According to transition-state theory on rev-vdW-DF2//r²SCAN+rVV10, the reaction SiH(NMe2)3 → SiH(NMe2)2* + NMe2* (SiH(NMe2)3 = tris(dimethylamino)silane) on bare (110) face of tungsten (1.13 nm² cell, gas at 10 Pa) (remark: this method missed its lab check on sticking probabilities; with estimated vibrations) has a log10 of the surface reaction rate constant relative to the adsorbed state, k in s⁻¹, T = 250 °C of 11.6.
According to transition-state theory on optB88-vdW//r²SCAN+rVV10, the reaction Si-H* + PCl3 → Si-PCl2* + HCl on Si(110), with one H on each top Si atom (1.25 nm² cell, gas at 10 Pa) (remark: r2SCAN+rVV10 missed its lab check on sticking probabilities; with estimated vibrations) has a log10 of the surface reaction rate constant relative to the adsorbed state, k in s⁻¹, T = 250 °C of -4.6.
At the transition-state theory on HSE06-D3(BJ)//r²SCAN+rVV10 level, the reaction PhSH → SPh* + H* (by S-H scission; PhSH = benzenethiol) on non-crystalline HfO2 with 6.7 surface OH groups per square nanometer (1.19 nm² cell, gas at 10 Pa) (remark: r2SCAN+rVV10 missed its lab check on sticking probabilities; one patch of a glass that a learned potential made; with estimated vibrations) shows a log10 of the surface reaction rate constant relative to the adsorbed state, k in s⁻¹, T = 250 °C of 12.4.
According to transition-state theory on optB88-vdW//r²SCAN+rVV10, the reaction Mo(cht)(CO)3 → Mo(cht)(CO)2* + CO (Mo(cht)(CO)3 = tricarbonyl(cycloheptatriene)molybdenum) at a full inhibitor layer of bis(dimethylamino)dimethylsilane (bound by SiMe2(NMe2)2 + H* → SiC4H12N* + C2H7N; 1.8 per nm²) on non-crystalline Al2O3 with 7.2 surface OH groups per square nanometer (1.11 nm² cell, gas at 10 Pa) (remark: not checked against measurements; from a constrained structure, not a true saddle; one patch of a glass that a learned potential made; the constraint may raise the top; the slab has a lower form; with estimated vibrations) has a log10 of the surface reaction rate constant relative to the adsorbed state, k in s⁻¹, T = 250 °C of -11.7.
According to transition-state theory on HSE06-D3(BJ)//r²SCAN+rVV10, the reaction Ru(tmm)(CO)3 → Ru(tmm)(CO)2* + CO (Ru(tmm)(CO)3 = tricarbonyl(trimethylenemethane)ruthenium) on non-crystalline TiO2 with 4.1 surface OH groups per square nanometer (1.46 nm² cell, gas at 10 Pa) (remark: r2SCAN+rVV10 missed its lab check on sticking probabilities; a lower path may exist; one patch of a glass that a learned potential made; with estimated vibrations) has a log10 of the surface reaction rate constant relative to the adsorbed state, k in s⁻¹, T = 250 °C of -4.9.
According to transition-state theory on rev-vdW-DF2//r²SCAN+rVV10, the reaction BuSH → SBu* + H* (by S-H scission, opening one of the surface's Si-N bonds; BuSH = butanethiol) on amorphous Si2N2O with surface coverages of 1.7 nm⁻² for NH2, 3.4 nm⁻² for OH and 3.4 nm⁻² for NH (1.18 nm² cell, gas at 10 Pa) (remark: this method missed its lab check on sticking probabilities; its edge-sharing tetrahedra may be unusually reactive; one patch of a glass that a learned potential made; the slab has a lower form; with estimated vibrations) has a log10 of the surface reaction rate constant relative to the adsorbed state, k in s⁻¹, T = 250 °C of -2.5.
According to transition-state theory on rev-vdW-DF2//r²SCAN+rVV10, the reaction butanal → C4H7O* + H* (by C-H scission) on TiN(111) terminated by a full O overlayer where the next N plane would sit, with one H per three O (0.93 nm² cell, gas at 10 Pa) (remark: this method missed its lab check on sticking probabilities; a lower path may exist; with estimated vibrations) has a log10 of the surface reaction rate constant relative to the adsorbed state, k in s⁻¹, T = 250 °C of -19.6.
According to transition-state theory on rev-vdW-DF2//r²SCAN+rVV10, the reaction [CHO2]* + Ru(tmm)(CO)3 → [CHO2]Ru(tmm)(CO)2* + CO (Ru(tmm)(CO)3 = tricarbonyl(trimethylenemethane)ruthenium) at a full inhibitor layer of HCOOH (bound by HCOOH + NH2* → CHO2* + NH3; 4.3 per nm²) on a-Si3N4 slab terminated by NH2 (4.3 nm⁻²) and NH (4.3 nm⁻²) (1.16 nm² cell, gas at 10 Pa) (remark: not checked against measurements; an unconfirmed saddle; its edge-sharing tetrahedra may be unusually reactive; one patch of a glass that a learned potential made; the slab has a lower form; with estimated vibrations) has a log10 of the surface reaction rate constant relative to the adsorbed state, k in s⁻¹, T = 250 °C of -4.0.
According to transition-state theory on optB88-vdW//r²SCAN+rVV10, the reaction SiMe3(NHSiMe3) → SiMe3* + NHSiMe3* (SiMe3(NHSiMe3) = hexamethyldisilazane) on bare Ru(0001) (1.01 nm² cell, gas at 10 Pa) (remark: r2SCAN+rVV10 missed its lab check on sticking probabilities; from a constrained structure, not a true saddle; with estimated vibrations) has a log10 of the surface reaction rate constant relative to the adsorbed state, k in s⁻¹, T = 250 °C of 6.2.
According to transition-state theory on HSE06-D3(BJ)//r²SCAN+rVV10, the reaction O-H* + SiH2I2 → O-SiHI2* + H2 on non-crystalline SiO2 with 4.1 surface OH groups per square nanometer (1.45 nm² cell, gas at 10 Pa) (remark: r2SCAN+rVV10 missed its lab check on sticking probabilities; one patch of a glass that a learned potential made; the slab has a lower form; with estimated vibrations) has a log10 of the surface reaction rate constant relative to the adsorbed state, k in s⁻¹, T = 250 °C of -1.6.
At the transition-state theory on ωB97M-V//r²SCAN+rVV10 level, the reaction RuCpEt(CO)2 → Ru(C5H5)Et(CO)* + CO (RuCpEt(CO)2 = dicarbonyl(cyclopentadienyl)(ethyl)ruthenium) on non-crystalline Ta2O5 with 4.7 surface OH groups per square nanometer (1.27 nm² cell, gas at 10 Pa) (remark: r2SCAN+rVV10 missed its lab check on sticking probabilities; one patch of a glass that a learned potential made; the saddle may be that of another motion; the slab has a lower form; with estimated vibrations) shows a log10 of the surface reaction rate constant relative to the adsorbed state, k in s⁻¹, T = 250 °C of -4.2.
At the transition-state theory on rev-vdW-DF2//r²SCAN+rVV10 level, the reaction Mo(PhEt)2 → C16H19Mo* + H* (by C-H scission; Mo(PhEt)2 = bis(ethylbenzene)molybdenum) at a full inhibitor layer of butylphosphonic acid (bound by BuPO3H2 → PC4H10O3* + ½ H2; 5.9 per nm²) on bare Mo(110) (1.54 nm² cell, gas at 10 Pa) (remark: not checked against measurements; from a constrained structure, not a true saddle; the inhibitors move aside, over an unknown barrier; with estimated vibrations) shows a log10 of the surface reaction rate constant relative to the adsorbed state, k in s⁻¹, T = 250 °C of -93.6.
At the transition-state theory on optB88-vdW//r²SCAN+rVV10 level, the reaction O-H* + HfCl4 → O-HfCl3* + HCl at a full inhibitor layer of (dimethylamino)trimethylsilane (bound by SiMe3(NMe2) + H* → SiC3H9* + C2H7N; 3.0 per nm²) on monoclinic ZrO2(-111), hydroxylated (4.5 bridging OH per nm²) (1.33 nm² cell, gas at 10 Pa) (remark: not checked against measurements; a higher saddle may lie on the way; from a constrained structure, not a true saddle; the true top may be higher; with estimated vibrations) shows a log10 of the surface reaction rate constant relative to the adsorbed state, k in s⁻¹, T = 250 °C of -0.4.
At the transition-state theory on optB88-vdW//r²SCAN+rVV10 level, the reaction Ru(tmm)(CO)3 → C7H5O3Ru* + H* (by C-H scission; Ru(tmm)(CO)3 = tricarbonyl(trimethylenemethane)ruthenium) on Cu native-oxide surrogate, Cu2O(100) with 5.6 bridging OH per square nanometer (1.43 nm² cell, gas at 10 Pa) (remark: r2SCAN+rVV10 missed its lab check on sticking probabilities; a lower path may exist; with estimated vibrations) shows a log10 of the surface reaction rate constant relative to the adsorbed state, k in s⁻¹, T = 250 °C of -2.1.
At the transition-state theory on rev-vdW-DF2//r²SCAN+rVV10 level, the reaction [C2H3O2]* + Ru(EtCp)2 → EtCp* + [C2H3O2]Ru(EtCp) (Ru(EtCp)2 = bis(ethylcyclopentadienyl)ruthenium) at a full inhibitor layer of acetic acid (bound by AcOH + OH* → C2H3O2* + H2O; 3.4 per nm²) on native oxide of tungsten, modeled as amorphous WO3 with 4.1 OH per nm² (1.46 nm² cell, gas at 10 Pa) (remark: not checked against measurements; from a constrained structure, not a true saddle; one patch of a glass that a learned potential made; with estimated vibrations) shows a log10 of the surface reaction rate constant relative to the adsorbed state, k in s⁻¹, T = 250 °C of -15.5.
At the transition-state theory on optB88-vdW//r²SCAN+rVV10 level, the reaction Hf(OiPr)4 → Hf(OiPr)3* + OiPr* (Hf(OiPr)4 = tetraisopropoxohafnium) on model of the native oxide film on cobalt, wurtzite CoO(0001) with bridging OH at a surface density of 5.7 nm⁻² (1.40 nm² cell, gas at 10 Pa) (remark: r2SCAN+rVV10 missed its lab check on sticking probabilities; includes a rearrangement of the surface; the saddle may be that of another motion; this method nearly closes the oxide's gap; with estimated vibrations) shows a log10 of the surface reaction rate constant relative to the adsorbed state, k in s⁻¹, T = 250 °C of 5.1.
At the transition-state theory on optB88-vdW//r²SCAN+rVV10 level, the reaction [C12H28NSi]* + HfCl4 → Cl* + [C12H28NSi]HfCl3* at a full inhibitor layer of (dimethylamino)dimethyl(octyl)silane (bound by SiMe2(nOct)(NMe2) → SiC12H28N* + ½ H2; 1.3 per nm²) on bare (111) face of copper (1.48 nm² cell, gas at 10 Pa) (remark: not checked against measurements; with estimated vibrations) shows a log10 of the surface reaction rate constant relative to the adsorbed state, k in s⁻¹, T = 250 °C of 2.4.